GGA-PBEsol run on vacancy left by removing one Si atom from the Si/Ti-terminated (10-10) surface of Mn5Si3-type Ti5Si3, most stable termination, unreconstructed (remark: not checked against measurements; uses lower magnetic states in which it wasn't relaxed) finished: effective formation energy (against the bulk, stoichiometric crystal at 300 °C) = 0.57 eV
RPBE run on V_Ni on the Ni–Si-terminated L1_2 Ni3Si(110) surface, most stable termination, unreconstructed (remark: not checked against measurements; uses lower magnetic states in which it wasn't relaxed) finished: effective formation energy (against the bulk, stoichiometric crystal at 300 °C) = 0.40 eV
RPBE run on the Al vacancy on Al-terminated D513 Ni2Al3(0001), ideal cut, lowest-energy termination (remark: not checked against measurements; this ideal face wouldn't be stable in equilibrium) finished: effective formation energy (against the bulk, stoichiometric crystal at 300 °C) = 1.29 eV
GGA-PBEsol run on Hf2Si (I4/mcm), Hf-Si divacancy (remark: the same calculation in r2SCAN missed its lab check on diffusion in compounds) finished: effective formation energy (stoichiometric crystal at 300 °C) = 6.05 eV
GGA-PBEsol run on the Si adatom on Si-terminated C49 TiSi2(021), top atoms shifted to the lowest form found in the cut's own cell (remark: not checked against measurements; uses lower magnetic states in which it wasn't relaxed) finished: effective formation energy (against the bulk, stoichiometric crystal at 300 °C) = 0.33 eV
r²SCAN run on Zr4Al3 (P6/mmm), Zr on Al's site paired with one Al vacancy (remark: this method missed its lab check on diffusion in compounds; uses lower magnetic states in which it wasn't relaxed) finished: effective formation energy (stoichiometric crystal at 300 °C) = 2.77 eV
r²SCAN run on vacancy left by removing one Si atom from the Si-terminated (011) surface of MnP-type IrSi, most stable termination, unreconstructed (remark: not checked against measurements; the perfect crystal would probably distort at 0 K; the crystal distorts easily, so it may depend on the cell; may not be converged with the cell's size) finished: effective formation energy (against the bulk, stoichiometric crystal at 300 °C) = 1.14 eV
GGA-PBEsol run on Zr3Al (Pm-3m), Al vacancy (remark: the same calculation in r2SCAN missed its lab check on diffusion in compounds) finished: effective formation energy (stoichiometric crystal at 300 °C) = 2.26 eV
r²SCAN run on Al-Y compound Al3Y (P6_3/mmc, hexagonal), Va_Y (remark: this method missed its lab check on diffusion in compounds) finished: effective formation energy (stoichiometric crystal at 300 °C) = 1.74 eV
GGA-PBEsol run on Ru adatom on the Al-terminated RuAl(100) surface (CsCl structure), most stable termination, unreconstructed (remark: not checked against measurements; uses lower magnetic states in which it wasn't relaxed) finished: effective formation energy (against the bulk, stoichiometric crystal at 300 °C) = 1.84 eV
r²SCAN run on YSi (yttrium monosilicide) (Cmcm, orthorhombic), Y–vacancy pair on the Si sublattice (remark: this method missed its lab check on diffusion in compounds; uses lower magnetic states in which it wasn't relaxed) finished: effective formation energy (stoichiometric crystal at 300 °C) = 5.24 eV
r²SCAN run on Mo5Si3 (pentamolybdenum trisilicide) (I4/mcm, tetragonal), Mo–vacancy pair on the Si sublattice (remark: this method missed its lab check on diffusion in compounds) finished: effective formation energy (stoichiometric crystal at 300 °C) = 2.59 eV
GGA-PBEsol run on Al adatom on Al/Cu-terminated D513 Cu2Al3(11-20), non-reconstructed surface (remark: not checked against measurements; this ideal face wouldn't be stable in equilibrium) finished: effective formation energy (against the bulk, stoichiometric crystal at 300 °C) = -0.07 eV
RPBE run on Al vacancy on Al-terminated θ-CuAl2(110), as-cleaved surface cell kept, top atoms shifted to the lowest minimum found (remark: not checked against measurements) finished: effective formation energy (against the bulk, stoichiometric crystal at 300 °C) = 0.36 eV
GGA-PBEsol run on Al vacancy on Al-terminated L10 TiAl(001), most stable termination, unreconstructed (remark: not checked against measurements) finished: effective formation energy (against the bulk, stoichiometric crystal at 300 °C) = 0.77 eV
RPBE run on Si atom adsorbed on the Si termination of ThSi2-type LaSi2(112), most stable termination, unreconstructed (remark: not checked against measurements; this ideal face wouldn't be stable in equilibrium) finished: effective formation energy (against the bulk, stoichiometric crystal at 300 °C) = 0.04 eV
GGA-PBEsol run on Al-Re compound Al6Re (Cmcm, orthorhombic), Al–Re vacancy pair (remark: the same calculation in r2SCAN missed its lab check on diffusion in compounds; may depend on the cell's size) finished: effective formation energy (stoichiometric crystal at 300 °C) = 1.94 eV
r²SCAN run on Al vacancy on Au-terminated fluorite AuAl2(100), most stable termination, unreconstructed (remark: not checked against measurements; its lowest form is 2 × Al vacancy plus Al adatom; a lower form of the defect may exist; this ideal face wouldn't be stable in equilibrium) finished: effective formation energy (against the bulk, stoichiometric crystal at 300 °C) = 0.28 eV
RPBE run on Ta atom adsorbed on the Al-terminated (101) surface of D0_22 Al3Ta, most stable termination, unreconstructed (remark: not checked against measurements; its lowest form is Ta on Al's site plus Al adatom; this ideal face wouldn't be stable in equilibrium) finished: effective formation energy (against the bulk, stoichiometric crystal at 300 °C) = 0.15 eV
RPBE run on ZrSi (zirconium monosilicide) (Cmcm, orthorhombic), Si_i (remark: not checked against measurements) finished: effective formation energy (stoichiometric crystal at 300 °C) = 4.35 eV
r²SCAN run on Si vacancy on Ni-terminated δ-Ni2Si(100), most stable termination, unreconstructed (remark: not checked against measurements; its lowest form is Ni vacancy plus Ni on Si's site; uses lower magnetic states in which it wasn't relaxed) finished: effective formation energy (against the bulk, stoichiometric crystal at 300 °C) = 1.45 eV
RPBE run on Al atom adsorbed on La-terminated C15-Al2La(111), non-reconstructed surface (remark: not checked against measurements; another, rearranged cut of this plane is lower; this ideal face wouldn't be stable in equilibrium) finished: effective formation energy (against the bulk, stoichiometric crystal at 300 °C) = 0.93 eV
GGA-PBEsol run on Mo vacancy on Mo/Si-terminated A15 Mo3Si(100), most stable termination, unreconstructed (remark: not checked against measurements) finished: effective formation energy (against the bulk, stoichiometric crystal at 300 °C) = 0.98 eV
GGA-PBEsol run on the Ni vacancy on Al-terminated CsCl-type NiAl(111), ideal cut, lowest-energy termination (remark: not checked against measurements; this ideal face wouldn't be stable in equilibrium) finished: effective formation energy (against the bulk, stoichiometric crystal at 300 °C) = 1.04 eV
GGA-PBEsol run on the Al vacancy on Al/Sc-terminated L12 Al3Sc(100), ideal cut, lowest-energy termination (remark: not checked against measurements; uses lower magnetic states in which it wasn't relaxed) finished: effective formation energy (against the bulk, stoichiometric crystal at 300 °C) = 1.09 eV
GGA-PBEsol run on Mo vacancy on Al-terminated A15 Mo3Al(210), most stable termination, unreconstructed (remark: not checked against measurements; this ideal face wouldn't be stable in equilibrium) finished: effective formation energy (against the bulk, stoichiometric crystal at 300 °C) = -0.13 eV
r²SCAN run on Cu-Al compound Cu3Al (Pmmn, orthorhombic), Va_Cu, with b the longer of the a and b axes (remark: this method missed its lab check on diffusion in compounds) finished: effective formation energy (stoichiometric crystal at 300 °C) = 0.99 eV
r²SCAN run on Al-Mo compound Al8Mo3 (C2/m, monoclinic), Va_Al, β = 101° (remark: this method missed its lab check on diffusion in compounds) finished: effective formation energy (stoichiometric crystal at 300 °C) = 2.13 eV
r²SCAN run on Al3Zr (zirconium trialuminide) (I4/mmm, tetragonal), Al–Zr vacancy pair, D0_23 structure (remark: this method missed its lab check on diffusion in compounds) finished: effective formation energy (stoichiometric crystal at 300 °C) = 3.06 eV
RPBE run on Al atom adsorbed on the mixed Al–Hf termination of CrB-type HfAl(111), most stable termination, unreconstructed (remark: not checked against measurements) finished: effective formation energy (against the bulk, stoichiometric crystal at 300 °C) = 0.48 eV
GGA-PBEsol run on VSi2 (vanadium disilicide) (P6_222, hexagonal), Va_V (remark: the same calculation in r2SCAN missed its lab check on diffusion in compounds) finished: effective formation energy (stoichiometric crystal at 300 °C) = 2.10 eV
r²SCAN run on Al-Ti compound Al2Ti (Cmmm, orthorhombic), Al–vacancy pair on the Ti sublattice, with b the longer of the a and b axes (remark: this method missed its lab check on diffusion in compounds; uses lower magnetic states in which it wasn't relaxed) finished: effective formation energy (stoichiometric crystal at 300 °C) = 2.44 eV